DFT results

Crystal; Case; Functional; Remark; Result
bare Si(100)-p(2×2) surface with asymmetric dimers; one impact of a neutral 12 eV H atom, incident along the normal, aimed at a point 0.1 Å from the middle of the widest gap between the top atoms, on a line that passes 2.00 Å from Si 1.4 Å below the top and 0.10 Å from Si 2.7 Å below the top, slab at 0 K; r2SCAN molecular dynamics; "not checked against measurements; one trajectory, not a mean"; "kinetic energy of the reflected H 10.15 eV; share of its energy that the reflected H keeps 84.6 %; exit angle of the reflected H (from the normal) 23 degrees; scattering angle of the reflected H (from its incident direction) 157 degrees"
bare Mo(110); one impact of a neutral 5 eV H atom, incident along the normal, on a line that passes 0.87 Å from Mo at the top and 0.84 Å from Mo 2.1 Å below the top, slab at 0 K; r2SCAN molecular dynamics; "not checked against measurements; the total energy wasn't well conserved; the error in the total energy is over a tenth of the energy lost; one trajectory, not a mean; leaves out the loss to the electrons, which may be larger"; "kinetic energy of the reflected H 4.60 eV; share of its energy that the reflected H keeps 91.9 %"